Crystal; Symmetry; System; Theory; Density of states within about 0.4 eV of the Fermi level [states/eV per atom]
SnCSi6; R3m; neutral Sn vacancy, 32-atom cell; PBE; 0.243
TaTi3Si4; #47; tungsten substituting for tantalum, 1/4 substitution; r2SCAN; 0.548